Task: estimate the one-shot HSE06 on r2SCAN+rVV10 orbitals and geometries result for a freestanding HfO$_{2}$ membrane with ($\bar{1}$11) faces and 5 cation layers, derived from the monoclinic P21/c polymorph (1 H$_{2}$O adsorbed on each surface per 44 Å² cell) (remark: not checked against measurements).
Answer: energy relative to the bulk monoclinic (P21/c) phase and free H2O at 0 K 178.9 meV per cation

Task: estimate the one-shot HSE06 on r2SCAN+rVV10 orbitals and geometries result for a freestanding ZrO$_{2}$ membrane with (001) faces and 4 cation layers, derived from the monoclinic P21/c polymorph (2 H$_{2}$O adsorbed on each surface per 27 Å² cell) (remark: not checked against measurements).
Answer: energy relative to the bulk monoclinic (P21/c) phase and free H2O at 0 K 10.8 meV per cation

Q: What does one-shot HSE06 on r2SCAN+rVV10 orbitals and geometries give for a free-standing (-101) film of 8 cation layers cut from monoclinic (P21/c) Hf0.5Zr0.5O2 (Hf and Zr in alternate planes, with 5 H2O taken up on each face per 35 Å² cell) (remark: not checked against measurements)?
A: The energy relative to the bulk monoclinic (P21/c) phase and free H2O at 0 K is -161.0 meV per cation.